Relaxed structures from a DFT study of Cr on Si's site at the 90° Shockley partial in Si (Fd-3m)

They can include metastable forms and reference structures, such as a clean host or a free molecule. Learned potentials proposed many of the starting structures, and made any amorphous part.

The defect in the dipole's cell (CrSi575, charge -2, net moment 4 μB), relaxed in r2SCAN:
576
Lattice="18.8602 -18.9094 0.0129 21.0645 18.9094 -0.0214 0 0 15.3992" pbc="T T T"
Si 19.636 -16.15 0.027
Si 21.825 -15.351 0.024
Si 15.068 -12.993 0.02
Si 21.734 -12.994 0.016
Si 17.289 -12.2 0.02
Si 23.919 -12.167 0.012
Si 10.548 -9.866 0.018
Si 17.259 -9.835 0.014
Si 23.889 -9.827 0.006
Si 19.484 -9.049 0.011
Si 19.516 -6.688 0.01
Si 28.318 -5.972 0.004
Si 8.259 -5.885 0.013
Si 15.065 -5.895 0.006
Si 21.743 -5.897 0.006
Si 28.339 -3.642 0.005
Si 34.753 -3.59 0.017
Si 8.185 -3.511 0.002
Si 15.168 -3.53 0.004
Si 21.852 -3.537 0.005
Si 30.543 -2.896 0.033
Si 3.673 -2.759 0.026
Si 17.438 -2.752 0.003
Si 24.088 -2.747 -0.003
Si 17.751 -0.405 0.011
Si 36.599 -0.404 0.026
Si 1.074 0.396 0.046
Si 19.988 0.402 -0.005
Si 34.34 0.365 0.03
Si 34.002 2.73 0.031
Si 7.344 2.79 0.003
Si 20.28 2.75 0.005
Si 13.756 2.891 0.015
Si 22.531 3.543 0.008
Si 15.966 3.605 0.005
Si 36.217 3.551 0.009
Si 29.383 5.787 0.029
Si 16.022 5.942 0.007
Si 22.632 5.901 0.005
Si 31.614 6.645 0.007
Si 18.233 6.714 0.003
Si 24.878 6.669 0.012
Si 24.9 9.038 0.006
Si 18.247 9.062 0.006
Si 13.843 9.836 0.019
Si 27.135 9.821 0.019
Si 20.456 9.853 0.001
Si 13.805 12.173 0.047
Si 20.414 12.209 0.001
Si 27.104 12.199 0.005
Si 15.992 12.975 0.002
Si 22.626 12.995 0
Si 22.527 15.354 0.001
Si 18.063 16.148 0.004
Si 3.342 -0.399 0.09
Si 7.631 0.427 0.076
Si 29.396 3.377 0.087
Si 30.686 -0.577 0.281
Si 13.357 0.609 0.262
Si 11.143 0.614 1.256
Si 11.72 -3.428 1.807
Si 33.054 -0.493 1.837
Si 10.587 2.866 1.759
Si 18.42 -12.987 1.943
Si 25.025 -12.96 1.923
Si 13.909 -12.232 1.945
Si 20.627 -12.197 1.939
Si 13.9 -9.848 1.934
Si 20.594 -9.84 1.934
Si 27.183 -9.819 1.903
Si 16.135 -9.052 1.941
Si 29.401 -9.093 1.923
Si 9.431 -9.046 1.947
Si 22.802 -9.039 1.933
Si 29.384 -6.773 1.928
Si 16.167 -6.679 1.941
Si 22.832 -6.688 1.929
Si 9.434 -6.642 1.933
Si 18.411 -5.9 1.936
Si 25.048 -5.905 1.919
Si 11.683 -5.826 1.872
Si 25.149 -3.553 1.916
Si 18.518 -3.538 1.937
Si 27.366 -2.776 1.935
Si 33.66 -2.783 1.936
Si 14.055 -2.702 1.908
Si 20.767 -2.745 1.926
Si 27.966 -0.478 1.92
Si 21.064 -0.396 1.91
Si 23.339 0.385 1.86
Si 37.68 0.405 1.932
Si 23.651 2.733 1.916
Si 4.076 2.76 1.938
Si 16.983 2.756 1.934
Si 32.749 3.443 1.939
Si 19.209 3.549 1.931
Si 25.953 3.463 1.917
Si 6.229 3.607 1.907
Si 12.722 3.728 1.92
Si 26.009 5.844 1.921
Si 32.745 5.834 1.93
Si 19.308 5.904 1.927
Si 12.741 6.036 1.927
Si 14.954 6.745 1.931
Si 21.533 6.698 1.927
Si 8.343 6.767 1.861
Si 28.274 9.008 1.939
Si 14.949 9.075 1.939
Si 21.559 9.058 1.927
Si 23.786 9.843 1.927
Si 17.148 9.859 1.927
Si 17.101 12.205 1.927
Si 23.754 12.209 1.927
Si 19.296 12.997 1.924
Si 25.978 13.005 1.93
Si 19.189 15.349 1.92
Si 21.38 16.146 1.921
Si 21.058 18.504 1.934
Si 16.314 -16.141 1.952
Si 18.518 -15.344 1.951
Si 31.559 -5.961 1.995
Si 31.507 -3.62 2.035
Si 4.83 -3.537 1.954
Si 7.055 -2.707 1.96
Si 14.54 -0.376 2.006
Si 4.475 0.413 2.008
Si 16.757 0.403 1.958
Si 30.53 2.471 1.999
Si 28.27 6.603 1.961
Si 6.79 -0.34 2.111
Cr 30.438 0.004 2.482
Si 11.242 -0.344 3.465
Si 26.622 0.312 3.712
Si 34.26 0.364 3.732
Si 9.475 3.682 3.695
Si 26.091 -9.059 3.836
Si 26.095 -6.728 3.846
Si 12.79 -6.633 3.827
Si 28.327 -3.702 3.85
Si 21.851 -3.542 3.845
Si 24.08 -2.752 3.834
Si 10.66 -2.65 3.755
Si 24.362 -0.403 3.795
Si 36.563 -0.403 3.821
Si 20.291 2.749 3.85
Si 33.989 2.729 3.838
Si 13.699 2.78 3.825
Si 22.543 3.537 3.837
Si 22.643 5.9 3.844
Si 9.454 6.008 3.762
Si 18.216 6.693 3.849
Si 24.891 6.672 3.838
Si 11.648 6.773 3.848
Si 18.237 9.045 3.846
Si 24.918 9.05 3.844
Si 20.446 9.842 3.85
Si 20.406 12.199 3.847
Si 27.147 12.244 3.848
Si 22.615 12.986 3.848
Si 22.509 15.343 3.844
Si 18.079 16.156 3.84
Si 19.644 -16.144 3.876
Si 21.831 -15.341 3.874
Si 15.068 -13.003 3.866
Si 21.734 -12.99 3.864
Si 17.289 -12.208 3.867
Si 23.927 -12.19 3.857
Si 10.546 -9.875 3.868
Si 17.261 -9.843 3.861
Si 23.891 -9.845 3.854
Si 19.485 -9.055 3.859
Si 12.773 -9.031 3.851
Si 19.518 -6.695 3.855
Si 28.311 -6.014 3.853
Si 15.049 -5.87 3.864
Si 21.741 -5.898 3.851
Si 8.321 -5.806 3.866
Si 34.771 -3.571 3.857
Si 15.127 -3.495 3.869
Si 8.31 -3.391 3.857
Si 3.647 -2.767 3.868
Si 17.417 -2.741 3.863
Si 3.325 -0.406 3.876
Si 17.734 -0.394 3.917
Si 1.088 0.404 3.855
Si 13.442 0.423 3.899
Si 20.002 0.399 3.864
Si 27.044 2.649 3.862
Si 7.3 2.892 3.858
Si 29.398 3.318 3.915
Si 36.212 3.541 3.851
Si 15.916 3.555 3.854
Si 29.38 5.751 3.898
Si 16.001 5.908 3.853
Si 31.608 6.632 3.858
Si 11.637 9.094 3.852
Si 13.848 9.842 3.864
Si 27.156 9.85 3.852
Si 13.816 12.173 3.883
Si 15.997 12.989 3.851
Si 30.426 -2.733 3.973
Si 7.707 0.602 4.127
Si 29.793 -0.484 4.736
Si 9.912 0.605 5.126
Si 27.608 -0.618 5.604
Si 10.454 2.849 5.627
Si 11.71 -3.436 5.74
Si 23.325 0.4 5.738
Si 37.697 0.401 5.736
Si 8.36 6.751 5.712
Si 16.302 -16.149 5.8
Si 18.509 -15.355 5.802
Si 18.413 -12.996 5.795
Si 25.025 -12.943 5.796
Si 13.936 -12.206 5.79
Si 20.621 -12.206 5.791
Si 20.583 -9.851 5.787
Si 13.911 -9.831 5.775
Si 27.195 -9.824 5.755
Si 22.79 -9.059 5.778
Si 29.401 -9.059 5.788
Si 9.428 -9.05 5.792
Si 16.145 -9.047 5.784
Si 16.176 -6.68 5.779
Si 22.806 -6.714 5.779
Si 29.395 -6.736 5.793
Si 9.431 -6.649 5.788
Si 31.585 -5.95 5.815
Si 18.418 -5.902 5.779
Si 25.014 -5.946 5.771
Si 11.677 -5.833 5.765
Si 4.815 -3.553 5.782
Si 25.07 -3.613 5.773
Si 31.554 -3.613 5.834
Si 18.529 -3.544 5.775
Si 27.277 -2.909 5.768
Si 33.698 -2.776 5.789
Si 7.025 -2.71 5.773
Si 14.017 -2.697 5.818
Si 20.777 -2.745 5.77
Si 21.082 -0.398 5.774
Si 33.408 -0.416 5.753
Si 4.315 0.407 5.827
Si 16.6 0.408 5.841
Si 16.973 2.749 5.779
Si 23.625 2.748 5.768
Si 4.081 2.773 5.786
Si 19.206 3.542 5.771
Si 25.905 3.505 5.752
Si 32.855 3.508 5.798
Si 6.239 3.63 5.801
Si 12.67 3.58 5.752
Si 12.711 5.926 5.757
Si 19.307 5.901 5.772
Si 25.989 5.874 5.77
Si 32.781 5.88 5.781
Si 28.246 6.636 5.785
Si 14.921 6.702 5.775
Si 21.535 6.689 5.769
Si 14.933 9.046 5.782
Si 21.56 9.049 5.77
Si 28.265 9.029 5.779
Si 17.141 9.83 5.769
Si 23.786 9.83 5.77
Si 17.105 12.175 5.761
Si 23.749 12.197 5.768
Si 19.296 12.992 5.771
Si 25.971 12.991 5.77
Si 19.197 15.349 5.764
Si 21.39 16.147 5.77
Si 21.099 18.512 5.762
Si 6.526 -0.374 5.885
Si 14.279 -0.337 5.944
Si 30.639 2.662 5.899
Si 31.241 0.366 6.292
Si 9.814 -0.373 7.314
Si 10.408 -2.682 7.598
Si 24.402 -0.404 7.648
Si 26.694 0.341 7.57
Si 9.471 3.673 7.586
Si 9.446 5.997 7.638
Si 19.644 -16.148 7.726
Si 21.831 -15.347 7.724
Si 15.069 -12.996 7.721
Si 21.739 -12.99 7.716
Si 17.289 -12.202 7.721
Si 23.924 -12.16 7.712
Si 10.546 -9.867 7.72
Si 17.257 -9.837 7.715
Si 23.896 -9.818 7.706
Si 12.779 -9.053 7.701
Si 19.481 -9.051 7.711
Si 26.104 -9.036 7.681
Si 12.81 -6.669 7.677
Si 19.509 -6.691 7.71
Si 26.122 -6.696 7.694
Si 8.257 -5.884 7.712
Si 15.064 -5.896 7.705
Si 21.735 -5.899 7.704
Si 28.336 -5.929 7.715
Si 28.382 -3.583 7.721
Si 34.799 -3.629 7.686
Si 8.183 -3.51 7.701
Si 15.168 -3.531 7.703
Si 21.836 -3.54 7.704
Si 3.674 -2.761 7.723
Si 17.438 -2.752 7.701
Si 24.067 -2.751 7.693
Si 17.754 -0.405 7.707
Si 36.716 -0.407 7.69
Si 1.086 0.398 7.744
Si 19.992 0.403 7.684
Si 34.503 0.366 7.651
Si 27.018 2.695 7.669
Si 34.014 2.706 7.726
Si 7.343 2.79 7.703
Si 20.28 2.751 7.7
Si 13.759 2.889 7.713
Si 29.329 3.434 7.737
Si 22.529 3.543 7.695
Si 36.223 3.549 7.716
Si 15.969 3.603 7.701
Si 29.357 5.827 7.718
Si 16.025 5.94 7.699
Si 22.631 5.902 7.699
Si 31.605 6.641 7.703
Si 11.652 6.738 7.677
Si 18.236 6.713 7.697
Si 24.876 6.67 7.698
Si 24.899 9.039 7.7
Si 11.645 9.06 7.681
Si 18.248 9.062 7.697
Si 13.846 9.838 7.705
Si 20.459 9.849 7.696
Si 27.133 9.822 7.706
Si 13.815 12.175 7.725
Si 20.416 12.205 7.695
Si 27.102 12.199 7.7
Si 16.014 12.947 7.687
Si 22.628 12.992 7.696
Si 22.528 15.352 7.695
Si 18.096 16.138 7.694
Si 30.595 -2.832 7.826
Si 3.348 -0.4 7.788
Si 7.627 0.426 7.777
Si 13.361 0.607 7.961
Si 31.164 -0.614 8.434
Si 11.146 0.613 8.954
Si 33.349 -0.608 9.433
Si 11.721 -3.426 9.507
Si 10.588 2.864 9.458
Si 18.422 -12.988 9.643
Si 25.024 -12.962 9.622
Si 13.892 -12.256 9.643
Si 20.628 -12.197 9.639
Si 13.888 -9.863 9.632
Si 20.592 -9.841 9.633
Si 27.184 -9.824 9.601
Si 16.126 -9.062 9.641
Si 29.403 -9.103 9.617
Si 9.428 -9.04 9.644
Si 22.8 -9.041 9.631
Si 29.395 -6.785 9.62
Si 16.159 -6.687 9.641
Si 22.823 -6.691 9.627
Si 9.433 -6.637 9.632
Si 18.403 -5.905 9.635
Si 25.038 -5.91 9.618
Si 11.683 -5.824 9.571
Si 25.121 -3.557 9.618
Si 18.509 -3.542 9.638
Si 33.746 -2.905 9.637
Si 27.338 -2.791 9.641
Si 14.057 -2.701 9.608
Si 20.754 -2.747 9.627
Si 21.035 -0.395 9.618
Si 27.568 -0.432 9.577
Si 23.294 0.398 9.575
Si 37.712 0.404 9.636
Si 23.625 2.744 9.618
Si 4.076 2.759 9.639
Si 16.987 2.758 9.633
Si 32.727 3.381 9.637
Si 25.915 3.494 9.617
Si 6.229 3.604 9.607
Si 19.213 3.55 9.631
Si 12.725 3.725 9.617
Si 32.716 5.798 9.626
Si 19.309 5.906 9.627
Si 25.991 5.869 9.623
Si 12.744 6.032 9.623
Si 14.958 6.738 9.623
Si 21.535 6.696 9.627
Si 8.343 6.763 9.559
Si 28.265 9.031 9.636
Si 14.955 9.067 9.625
Si 21.559 9.057 9.627
Si 17.155 9.849 9.625
Si 23.786 9.84 9.627
Si 17.113 12.192 9.625
Si 23.752 12.207 9.627
Si 19.305 12.989 9.623
Si 25.977 13.002 9.629
Si 19.203 15.34 9.619
Si 21.39 16.142 9.621
Si 21.08 18.502 9.639
Si 16.325 -16.144 9.651
Si 18.525 -15.345 9.651
Si 31.589 -6.023 9.698
Si 31.571 -3.703 9.741
Si 4.827 -3.539 9.654
Si 7.052 -2.708 9.66
Si 14.547 -0.375 9.707
Si 4.468 0.41 9.715
Si 16.765 0.404 9.659
Si 30.371 2.652 9.721
Si 28.248 6.637 9.654
Si 6.785 -0.341 9.814
Si 29.753 0.352 9.977
Si 11.245 -0.344 11.163
Si 34.28 0.34 11.426
Si 9.475 3.678 11.393
Si 26.083 -9.075 11.533
Si 12.772 -9.03 11.549
Si 26.08 -6.748 11.541
Si 12.79 -6.632 11.526
Si 28.295 -6.053 11.538
Si 28.31 -3.747 11.541
Si 21.835 -3.546 11.546
Si 24.059 -2.755 11.539
Si 10.66 -2.649 11.454
Si 24.289 -0.401 11.526
Si 36.575 -0.413 11.511
Si 26.508 0.367 11.492
Si 33.987 2.707 11.537
Si 13.701 2.781 11.525
Si 36.209 3.534 11.543
Si 9.453 6.002 11.46
Si 11.648 6.764 11.545
Si 11.64 9.082 11.548
Si 18.101 16.146 11.545
Si 19.644 -16.148 11.578
Si 21.83 -15.346 11.575
Si 15.062 -13.009 11.563
Si 21.731 -12.995 11.564
Si 17.285 -12.213 11.564
Si 23.924 -12.198 11.557
Si 10.546 -9.869 11.565
Si 23.884 -9.854 11.552
Si 17.257 -9.848 11.56
Si 19.481 -9.059 11.557
Si 19.511 -6.699 11.554
Si 15.049 -5.869 11.564
Si 21.734 -5.901 11.551
Si 8.32 -5.805 11.566
Si 34.811 -3.616 11.586
Si 15.126 -3.494 11.57
Si 8.309 -3.39 11.557
Si 3.646 -2.769 11.572
Si 17.415 -2.74 11.566
Si 3.316 -0.409 11.588
Si 17.734 -0.393 11.626
Si 1.075 0.398 11.576
Si 13.444 0.424 11.598
Si 20.002 0.401 11.583
Si 26.987 2.697 11.576
Si 20.29 2.751 11.557
Si 7.3 2.889 11.558
Si 22.54 3.541 11.552
Si 15.918 3.556 11.553
Si 29.353 5.833 11.607
Si 16.002 5.91 11.553
Si 22.64 5.903 11.551
Si 31.606 6.638 11.557
Si 18.217 6.694 11.552
Si 24.887 6.677 11.553
Si 18.236 9.047 11.553
Si 24.915 9.054 11.551
Si 13.86 9.802 11.562
Si 20.447 9.841 11.553
Si 27.153 9.854 11.56
Si 13.842 12.119 11.582
Si 20.405 12.198 11.554
Si 27.145 12.247 11.551
Si 16.016 12.953 11.563
Si 22.615 12.984 11.552
Si 22.507 15.342 11.551
Si 30.449 -2.893 11.659
Si 29.315 3.443 11.66
Si 7.706 0.599 11.828
Si 29.855 -0.648 12.118
Si 9.914 0.604 12.825
Si 27.696 -0.624 13.235
Si 10.454 2.849 13.327
Si 11.71 -3.435 13.44
Si 27.281 -2.91 13.447
Si 33.404 -0.433 13.442
Si 8.357 6.742 13.41
Si 16.292 -16.153 13.498
Si 18.502 -15.359 13.499
Si 18.408 -12.999 13.494
Si 25.022 -12.949 13.495
Si 13.938 -12.204 13.487
Si 20.617 -12.209 13.49
Si 20.581 -9.853 13.485
Si 13.912 -9.829 13.473
Si 27.189 -9.836 13.453
Si 22.788 -9.061 13.476
Si 29.397 -9.079 13.482
Si 9.428 -9.048 13.492
Si 16.146 -9.046 13.483
Si 29.387 -6.761 13.482
Si 16.176 -6.68 13.478
Si 22.805 -6.714 13.476
Si 9.432 -6.648 13.487
Si 31.596 -6.031 13.506
Si 18.418 -5.902 13.48
Si 25.015 -5.945 13.465
Si 11.677 -5.832 13.464
Si 31.564 -3.718 13.518
Si 4.814 -3.554 13.486
Si 25.071 -3.608 13.465
Si 18.528 -3.544 13.478
Si 33.679 -2.797 13.479
Si 7.025 -2.711 13.474
Si 14.017 -2.695 13.518
Si 20.777 -2.745 13.478
Si 21.088 -0.398 13.498
Si 4.315 0.405 13.531
Si 16.597 0.411 13.545
Si 23.337 0.399 13.495
Si 37.636 0.389 13.469
Si 23.626 2.748 13.486
Si 4.079 2.77 13.488
Si 16.971 2.752 13.482
Si 19.205 3.544 13.477
Si 25.905 3.506 13.503
Si 32.855 3.515 13.488
Si 6.237 3.626 13.501
Si 12.67 3.58 13.452
Si 12.71 5.926 13.459
Si 19.306 5.902 13.476
Si 25.989 5.876 13.488
Si 32.782 5.887 13.478
Si 28.243 6.648 13.522
Si 14.922 6.697 13.481
Si 21.534 6.691 13.476
Si 14.935 9.038 13.495
Si 28.263 9.037 13.493
Si 21.558 9.051 13.476
Si 17.14 9.829 13.481
Si 23.785 9.832 13.477
Si 17.103 12.174 13.488
Si 23.748 12.197 13.473
Si 19.293 12.994 13.479
Si 25.97 12.991 13.475
Si 19.193 15.353 13.483
Si 21.385 16.147 13.48
Si 21.06 18.508 13.48
Si 6.526 -0.376 13.588
Si 14.276 -0.335 13.645
Si 31.207 0.394 13.645
Si 30.624 2.705 13.551
Si 9.817 -0.373 15.013
Si 10.409 -2.682 15.298
Si 26.887 0.275 15.334
Si 9.471 3.674 15.287
Si 9.445 5.997 15.339
Si 12.782 -9.05 15.4
Si 26.096 -9.051 15.379
Si 12.811 -6.667 15.376
Si 26.105 -6.716 15.389
Si 24.517 -0.413 15.36
Si 27.08 2.651 15.379
Si 11.65 6.74 15.379
Si 11.64 9.063 15.386
